Computed values

## Ni2Ti13 (space group P-1)
DFT (PBEsol) results
atomic volume: 15.7 Å³/atom